DFT results

Formula, Symmetry, System, Theory, Remark, ΔE_f [eV]
BaCoF6, R-3m, "neutral Ba vacancy, 32-atom cell, from the pure elements", BEEF-vdW, doubtful: it includes the strain energy of another functional's geometry, 12.58